{"compound": "beryllium diffusion in the Rh lattice", "method": "r2SCAN", "remark": "this method missed its lab check", "ΔE_sub of Be relative to the most stable Be state there [eV]": 0.00, "relative energy of the substitutional Be–vacancy pair on Rh sites, referenced to the most stable Be state there [eV]": 1.79, "energy difference between the Be interstitial or interstitialcy and the most stable state of Be there [eV]": 1.32}